Calculated properties

DFT (LDA) predicts that the (10$\bar{1}$0) face of hexagonal Rh$_{3}$Sn [P6$_{3}$/mmc] (14.5 Å slab) has a work function φ of 4.9 eV. vdW-DF-cx predicts that a substitutional Mo impurity at the Cr site (Mo$_{Cr}$) (site 1 of 2) in rhombohedral Cr$_{2}$HfN$_{5}$Nb$_{2}$ [R3m] (1 of 8 replaced) (remark: doubtful: the cells may differ in a second way, such as a distortion that only some of them made, so their differences needn't come from the stated change) has a density of states N(E) averaged over approximately E$_{F}$ ± 0.4 eV of 0.383 states/eV per atom, an electron spin polarization in an energy window around E$_{F}$ of -1.65 % and a total magnetization of the cell of 15.64 μ_B. SG4 gives a neutral As vacancy (V$_{As}$) (site 8 of 8) in triclinic ordered In$_{0.375}$Ga$_{0.625}$As [P1] (32 atoms per supercell, pure elements as reference) (remark: doubtful: it includes the strain energy of another functional's geometry) a defect formation enthalpy ΔH$_{f}$ of 2.5 eV. rev-vdW-DF2 gives Zn4Sb3PI4 [Cm] a D$_{calc}$ of 4.968 g cm⁻³, a mean nearest-neighbor separation of 2.576 angstrom, an a-axis lattice constant of 9.032 angstrom, a unit cell dimension b of 8.212 angstrom, a cell length c of 10.74 angstrom and a β (conventional cell) of 102.1 °. DFT (LDA) gives Si substituting for Al (site 2 of 5) in Ga3Al5As8 [Pm] (1 in 10) (remark: doubtful: it includes the strain energy of another functional's geometry) a substitution energy of 1.8 eV. hybrid DFT (HSE06) gives a neutral Cu vacancy (V$_{Cu}$) (site 4 of 7) in triclinic Cu$_{13}$Pd$_{2}$ [P$\bar{1}$] (simulation box of 30 atoms) a density of states N(E) averaged over approximately E$_{F}$ ± 0.4 eV of 0.231 states/eV per atom. DFT (r2SCAN) gives a neutral Mg vacancy (V$_{Mg}$) (next to 12 Mg) in rhombohedral Hf$_{2}$Mg$_{3}$ [R$\bar{3}$m] (simulation box of 35 atoms) an average outward breathing displacement of the defect's nearest neighbours of -0.021 angstrom and a maximum host-atom displacement of 0.029 angstrom. r2SCAN+rVV10 gives monoclinic SSe$_{7}$TaW$_{3}$ [Cm] (remark: doubtful: the cell's symmetry or starting geometry may have kept it from a lower structure) a density of states N(E) averaged over approximately E$_{F}$ ± 0.4 eV of 0.248 states/eV per atom. DFT-PBEsol gives a substitutional Sb impurity at the S site (Sb$_{S}$) in monoclinic Li$_{2}$PbS$_{2}$Se$_{2}$Sn [C2] (1 of 8 replaced) (remark: doubtful) a computed largest energy gap near the Fermi level of 0.281 eV. hybrid DFT (HSE06) predicts that the (0001) surface of Ca2RuZn6 [P-3m1] (11.6 Å film) (remark: doubtful: it includes the strain energy of another functional's geometry) has a surface energy γ of 0.7 J/m^2. hybrid DFT (HSE06) predicts that Gd3Ag3SiGe2 [P-6] has a magnetic moment of 2.4 μ_B/atom. HISS predicts that orthorhombic Mo$_{3}$V$_{3}$W$_{2}$ [Immm] has a computed band gap E$_{g}$ of 0.0 eV. DFT (r2SCAN) predicts that Ti2CoNi2Si10 [R-3m] has a density of states N(E) averaged over approximately E$_{F}$ ± 0.4 eV of 0.275 states/eV per atom. DFT (r2SCAN) predicts that a substitutional Cd impurity at the Al site (Cd$_{Al}$) in rhombohedral AlCrF$_{6}$ [R$\bar{3}$] (1 of 4 replaced) has a total magnetization of the cell of 11 μ_B and a maximum local spin moment of 2.541 μ_B. PET-MAD-S 1.6 (machine-learned potential) gives neutral antisite Cd on the Hg sublattice (Cd$_{Hg}$) (site 2 of 3) in trigonal ordered Cd$_{0.5}$Hg$_{0.5}$Se [P3m1] (36 atoms per supercell, pure elements as reference) a defect formation enthalpy ΔH$_{f}$ of -1.0 eV. hybrid DFT (HSE06) gives neutral antisite Pd on the Zr sublattice (Pd$_{Zr}$) in trigonal AsPdZr [P31m] (27 atoms per supercell, pure elements as reference) (remark: doubtful: it includes the strain energy of another functional's geometry) a defect formation enthalpy ΔH$_{f}$ of 0.8 eV. hybrid DFT (HSE06) gives Mg2CdZnSe4 [P3m1] a computed band gap E$_{g}$ of 2.3 eV. MS0 predicts that neutral antisite Co on the Ni sublattice (Co$_{Ni}$) (site 2 of 2) in trigonal Co$_{8}$FeNi$_{3}$ [P$\bar{3}$1m] (36 atoms per supercell, pure elements as reference) (remark: doubtful: it includes the strain energy of another functional's geometry) has a defect formation enthalpy ΔH$_{f}$ of 0.0 eV. DFT (r2SCAN) predicts that rhombohedral As$_{3}$Ga$_{3}$InP [R3m] has a computed band gap E$_{g}$ of 0.5 eV. DFT (r2SCAN) gives a substitutional Al impurity at the B site (Al$_{B}$) in tetragonal BBaIr$_{2}$P [I4mm] (1 of 5 replaced) an a-axis lattice constant of 3.982 angstrom, a cell length c of 12.07 angstrom, an average distance from the impurity site to the 4 nearest atoms of 2.448 angstrom and a volumetric strain based on volume per atom of 2.207 %. DFT-PBEsol predicts that a neutral Ti vacancy (V$_{Ti}$) (site 1 of 3) in tetragonal CoRu$_{3}$TaTi$_{3}$ [P4mm] (simulation box of 32 atoms) has a density of states N(E) averaged over approximately E$_{F}$ ± 0.4 eV of 0.610 states/eV per atom, an electron spin polarization in an energy window around E$_{F}$ of 12.42 %, a total magnetization of the cell of 3.293 μ_B and a maximum local spin moment of 0.768 μ_B. PBE0-1/3 gives Hg2ZnS2Se [Cm] a computed largest energy gap near the Fermi level of 1.928 eV and a computed energy of the lowest unoccupied state relative to the highest occupied state of 1.928 eV. r2SCAN+SOC gives the (100) surface of PtGaS [P21] (11.0 Å film) a CBM depth below vacuum of 5.0 eV. DFT (r2SCAN) gives orthorhombic As$_{2}$NiSr [Cmcm] a formation energy per atom of -0.8 eV/atom.